α-cristobalite SiO2(101) with 4.9 single silanols per nm², intact adsorbed BI3, coverage 0.61 per nm² by r²SCAN on r²SCAN+rVV10 geometries → change in the vacuum energy level from the adsorbate-free to the adsorbate-covered surface 0.32 eV
In_Hf near the a-HfO2/a-InGa3Zn2O8 interface, 0.4 Å into the amorphous HfO2 from interface 1, at a site bonded to 6 O by HISS (remark: one site in one model; shallow levels aren't counted) → stable charge state at the a-InGa3Zn2O8 VBM 1 e, stable charge q with the Fermi energy at the amorphous InGa3Zn2O8 conduction-band edge -1 e
gas-phase abstraction Ru(chd)(CO)3 + O → Ru(cyclo[CH2CHCHCHCHCH])(CO)3 + OH, chd: 1,3-cyclohexadiene by ωB97X-D3(BJ) → transition-state entropy relative to the separated reactants at 298 K and 1 bar for the triplet pathway -110.0 J/(mol K), zero-point energy contribution to the activation enthalpy relative to the separated reactants on the triplet pathway -15.1 kJ/mol
SiH2Cl/(CH3)3CN-covered tetragonal MoSi2(112) (Si-terminated, 2.4 (CH3)3CN/nm²), 1.65 nm² cell by rev-vdW-DF2 (remark: this method missed its lab check on clean surfaces; an adsorbed state may be short-lived; the clean surface's cell may differ in width) → ΔE_ads relative to the clean surface (positive = weaker adsorption) 0.32 eV
thermal ALD, Ni(iPr-dad)2 → O3 → H2, Ni on Ni(111), doses: 10 Pa for 2 s then 100 Pa for 10 s then 100 Pa for 10 s, with 5 s purges, iPr-dad: 1,4-diisopropyl-1,4-diazabutadiene by a mean-field microkinetic model on optB88-vdW//rev-vdW-DF2 (worse than guessing on published processes) (remark: this model missed its lab check; the model has no sink for the precursor's carbon, so any that stays limits growth; no sign that the precursor is stable) → upper temperature limit of the ALD window (scanned from 50 to 400 °C) 400 °C
organosilica glass (SiCOH) with Si:CH3 = 3:1 (model composition Si30C10O55H30), reaction Si-CH3 + H2S → Si-SH + CH4 of one molecule with one Si-CH3 bond, at one 1.84 Å bond picked as typical, with the attacked Si bonded to 3 O and 1 C, and the leaving C to 3 H and 1 Si at angles of 110°, 111° and 111° to the bond by r²SCAN on r²SCAN+rVV10 geometries (remark: barely checked against measurements; the glass is a bond-switching model; probably about 0.2 eV too low, to judge by coupled cluster on molecules; the saddle has a second imaginary mode) → transition state energy ETS (referenced to the free gas and pristine glass) 2.71 eV, activation energy Ea from the lowest-energy pre-reaction state at the bond 2.82 eV
gas-phase ion-pair formation e⁻ + TeMePh → TeMe⁻ + Ph⁺ + e⁻ by CCSD(T)//ωB97X-D3(BJ) (remark: not checked against measurements) → thermochemical onset at 0 K 9.27 eV
near-interfacial V_Si center in a Si2N2O-on-Si(001) stack, 9.0 Å into the Si from interface 2, at a site bonded to 4 Si by HISS (remark: one site in one model; a nearby site is lower; a lower state of another sort isn't counted; the defect moves or rebonds away from this site; a broken-symmetry spin state; the same calculation in HSE06 missed its lab check) → U_eff (q = 0) 0.76 eV
trisilylamine adsorbed on Si(100)-(2×1), with one F on each dimer atom, coverage 0.85 per nm², reacted: split into Si3NH8F (with F from the surface, unbound) and H (on Si), 1 Si-H bond opened by ωB97M-V//r²SCAN+rVV10 (remark: not checked against measurements; other products may be lower) → ΔE_ads, reactive, from the gas phase (exothermic < 0) -1.29 eV
GaAs, O–N complex (O_As–N_As), charge 0, spin 1/2, about Cs symmetry, nucleus: Ga with 4 As at 2.45 to 2.46 Å, 4.06 Å from the atom with the most spin, mean of 2 alike by r²SCAN on HSE06 geometries (remark: this charge is never the stable one; the isotropic part lacks core polarization; in a test radical the isotropic part was over 25% off the all-electron value) → Fermi contact term for ⁶⁹Ga 85.3 MHz, dipolar hyperfine coupling T(⁶⁹Ga) (A∥ = A_iso + 2T) 5.58 MHz
amorphous InGaZnO4 of low density (4.75 g/cm³), O atom (neighbours Ga at 1.85 Å (which has 4 O), In at 2.10 Å (6 O), In at 2.18 Å (3 O); 3.72 Å from the defect) at an O vacancy holding one H (charge 0; as H on metal; the missing O was bonded to 1 In, 1 Ga and 1 Zn; nearest metals In at 2.1 Å, Zn at 2.1 Å, Ga at 3.0 Å, Ga at 3.5 Å and Zn at 3.7 Å) by HSE06 on r²SCAN geometries (remark: a learned potential made the glass; this form is never the stable one in HSE06) → Ns↑ − Ns↓ in the atom's PAW sphere 0.008 electrons, p-electron spin moment of the atom within its PAW sphere 0.051 electrons
Nb adatom defect in free-standing monolayer WS2 (2H phase) by hybrid DFT (HSE06) (remark: the same atoms are lower as another defect; not checked against measurements) → binding energy of the free neutral atom to the sheet (positive if bound) 1.54 eV
nickel interstitial in amorphous La2Hf2O7, charge +3, Fermi level at mid-gap, mean over cells' lowest sites by PBEsol on r²SCAN geometries (remark: not checked against measurements; a learned potential made the glass) → insertion energy relative to bulk Ni 3.11 eV, E_sol (ref. free Ni atom) -2.35 eV
hydroxylated monoclinic HfO2 (-111) with terminal and bridging OH densities of 2.3 and 2.3 nm⁻² respectively, reaction OH* + H2O2 → OOH* + H2O (surface group's replacement), 1.31 nm² cell by RPBE//r²SCAN+rVV10 (remark: not checked against measurements; includes a rearrangement of the surface; the reference surface relaxed to a lower form; the surface rearranged as it relaxed) → initial-state adsorption energy ΔE_ads (negative if energetically favourable) -0.75 eV
reaction Si3H8* → SiH3SiH2* + SiH3* on Si-terminated NbSi2(10-12) whose surface already holds 7.8 CH3O per nm², 1.53 nm² cell by rev-vdW-DF2 (remark: this method missed its lab check on clean surfaces' barriers; the surface itself rearranges; an adsorbed state may be short-lived; the layer rearranges into a higher form than its reference, and a lower one may exist; only an estimate, as no saddle converged) → reverse Ea relative to isolated adsorbed products 1.71 eV
shorted metal/ferroelectric/metal capacitor with a tetragonal BaTiO3 (001) film (space group P4mm) between a SrO-ended SrRuO3(001) bottom contact and an Al(001) top contact, 17 cation planes thick, ending in TiO2, cubic perovskite SrRuO3 and fcc Al strained to fit the film, abrupt single-domain model, polarized away from the top interface, reached by spontaneous reversal from the opposite polarity, planes counted from the interface that the polarization points away from by r²SCAN+rVV10 (remark: not checked against measurements; an electrode reconstructed) → layer-resolved density of states at EF for cation layer 1 0.64 per eV per cation, layer-resolved density of states at EF for cation layer 2 0.0084 per eV per cation, layer-resolved density of states at EF for cation layer 3 0.46 per eV per cation, layer-resolved density of states at EF for cation layer 4 0.0044 per eV per cation, layer-resolved density of states at EF for cation layer 5 0.25 per eV per cation, layer-resolved density of states at EF for cation layer 6 0.0024 per eV per cation
SiMe4 adsorbed on hydroxylated bixbyite In2O3(111), with 3.4 bridging OH per nm², coverage 0.56 per nm², intact by r²SCAN+rVV10 (remark: not checked against measurements) → Ead (negative values indicate attraction to the surface) -0.60 eV
diffusion of the O self-interstitial along the (01-12) twin boundary in corundum Al2O3, charge 0 by DFT (PBEsol) (remark: the same calculation in r2SCAN missed its lab check) → E_seg relative to the same defect in bulk Al2O3 (negative = bound) -0.76 eV
Se-substituted cubic BN (F-43m) ([Se] = 2.7×10²¹ cm⁻³, 3.12% of N sites), periodic array of neutral dopants, at the undoped r2SCAN lattice, no spin-orbit coupling by HSE06 on r²SCAN geometries (remark: this method missed its lab check; the Fermi level is uncertain) → Fermi energy measured from the top of the valence band 5.980 eV
a-ZrSiO4, reaction Si-O + NH3 → Si-NH2 + H-O of one molecule with one Si-O bond, at one 1.64 Å bond picked as typical, with the attacked Si bonded to 4 O, and the leaving O to 1 Si and 2 Zr at angles of 113° and 132° to the bond by rev-vdW-DF2 on r²SCAN+rVV10 geometries (remark: the same calculation in r2SCAN+rVV10 missed its lab check on reaction energies; a learned potential made the glass; other bonds change too; the search is unsure in glasses with a metal) → net reaction energy E_rxn (reference: molecule in vacuum and empty glass matrix, negative values favorable) 1.16 eV
GaN(0001), with three Cl for every four top Ga atoms, ligand transfer Cl* + Hhfac → hfac* + HCl, which hands hfac to a top Ga atom (originally bonded to 3 N and 2 Cl), 1.05 nm² cell by ωB97M-V//r²SCAN+rVV10 (remark: not checked against measurements; the polar slab has an unscreened field) → initial-state adsorption energy E_ads (negative values indicate binding) -0.52 eV, reaction energy ΔE = E(separated products) − E(separated reactants), lowest-energy surface structure found 0.11 eV
SiH3Cl adsorbate on a tetragonal WSi2(112) slab with Si termination and a pre-existing F adlayer of 12.1 atoms nm⁻², 1.24 nm² cell by rev-vdW-DF2 (remark: the surface itself rearranges; an adsorbed state may be short-lived; the layer has a lower arrangement that the search missed; the search may have missed a lower arrangement of the layer; may include a further rebuilding of the surface) → longest intra-adsorbate Si-H bond length 1.49 Å, d_Si–Cl of the adsorbed species 2.08 Å
bare InAs(110) surface, F atom (in F5W; bonded to W; F-W 1.90 Å; one of 4 alike) of the adsorbed product of the step WF6 → WF5* + F*, coverage 0.64 per nm² by HSE06 ΔSCF on r²SCAN+rVV10 geometries (remark: not checked against measurements; the product may have lower forms; less sure, as electrons probably drifted into a level that the hole pulls down) → F 1s core-level shift (CLS) from the line of F bound to W in gas-phase WF6 -3.49 eV
NiCp2 adsorbed on Ni/Si-terminated NiSi(111) precovered with 7.8 Ni per nm², 1.54 nm² cell by rev-vdW-DF2 (remark: an adsorbate's ring lies on the surface, and has nearly left its metal) → net QTAIM charge on the adsorbate -0.51 e, ΔWF on adsorption -0.67 eV, highest harmonic vibrational frequency of the adsorbate 3172 cm-1
an O vacancy with added 2 H near the interface of Al2O3 on As-terminated In0.5Ga0.5As(001), 1.0 Å into the amorphous Al2O3 from interface 1, the upper As-terminated (001) face of In0.5Ga0.5As against Al2O3 by hybrid DFT (HSE06) (remark: one site in one model) → total spin magnetic moment (q = -1) 1 Bohr magnetons, Hirshfeld spin on the main spin-bearing atom, As, q = -1 0.65 Bohr magnetons
amorphous 1:3:6 indium-gallium-zinc oxide, O atom (bonded to 1 Ga and 3 Zn; 2.68 Å from the defect) at interstitial H (charge +1; as a hydroxyl; nearest metals Zn at 2.3 Å, Zn at 2.4 Å, Zn at 2.5 Å, Ga at 2.8 Å and Zn at 2.8 Å) by DFT (r2SCAN) (remark: not checked against measurements; a learned potential made the glass; without the cell's charged background, about 0.2 eV higher per unit of positive charge; with the core hole its sign may differ) → initial-state contribution to the O 1s binding energy shift from the average over O atoms in the defect-free film 0.35 eV, initial-state O 1s core-level binding energy shift relative to the same atom in the defect-free structure 0.28 eV
CH3C(CH3)N_ads → CH3CCH3_ads + N_ads on aluminum-terminated Ni2Al3(10-11) by r²SCAN+rVV10//rev-vdW-DF2 (remark: the same calculation in rev-vdW-DF2 missed its lab check) → barrier height from the adsorbed reactant to the transition state 0.75 eV
4H-SiC [P63mc], vacancy of Si next to interstitial F, on the quasi-cubic site of Si, net spin 2 μB at charge -1 and 1 μB at charge -2 by hybrid DFT (HSE06) (remark: the spin is unsure) → E(-1/-2) - E_VBM 2.48 eV, E_CBM - E(-1/-2) 0.66 eV
amorphous In-Ga oxide (In:Ga = 2:1), O atom (bonded to 4 In; 2.44 Å from the defect) at an O vacancy (charge +2; the missing O was bonded to 3 In and 1 Ga; nearest metals Ga at 1.8 Å, In at 2.1 Å, In at 2.1 Å, In at 2.6 Å and Ga at 3.8 Å) by LAK on r²SCAN geometries (remark: such values missed their lab check; a learned potential made the glass; includes a lasting rearrangement of the glass) → ¹⁷O quadrupole coupling constant (C_Q) -1.58 MHz
polar o-HfO2 co-doped on the cation sublattice with Sr (3.12%) and W (3.12%), stress-free, one quasi-random Hf30SrWO64 cell, uniform polarization reversal through the tetragonal structure by DFT (LDA) (remark: not checked against measurements; the tetragonal structure is distorted) → end-point energy difference of the switching path (final minus initial) at fixed dopant arrangement -5.9 meV per formula unit, switched charge density along c divided by two (Ps) 56.1 μC/cm2
interfacial Ge dangling bond (Si₂Ge back-bonds) at SiO2 on unstrained Si0.5Ge0.5(001), 0.5 Å into the Si0.5Ge0.5 from interface 2, total charge +1, reaction: Ge-H + H in a bond of the channel → bare Ge + H2 by r²SCAN + harmonic transition-state theory (remark: one path at one site in one model; only H's modes are counted; no tunnelling; the same calculation in HSE06 missed its lab check) → kr,H/kr,D at 125 °C 2.6, kr,H/kr,D at 400 °C 2.2
Ag, Ag vacancy neighboring a vanadium substitutional, in the lowest form on its migration path by DFT (PBEsol) → on-site magnetic moment of the solute 2.6 Bohr magnetons, change in total magnetic moment due to the defect 3.5 Bohr magnetons